Compound & System & Functional & Remark & Core-level Cu 2p3/2 binding energy (from the Fermi level, calibrated to one measured line) [eV] & Core-level Cu 2p3/2 binding-energy shift (relative to the substrate's own line) [eV] \\
\hline
bare Cu(111) & surface Cu atom (bonded to 9 Cu, and to C of the adsorbate; 0.1 Å above the adsorbate-free surface's top heavy atom; one of 2 alike) beside reacted MgCp2 (split into C5H5Mg (on Cu) and C5H5 (on Cu)), coverage 1.14 per nm² & PBEsol ΔSCF on r²SCAN+rVV10 geometries & its lab check passed, but had no case like this; other products may be lower & 932.75 & -0.06 \\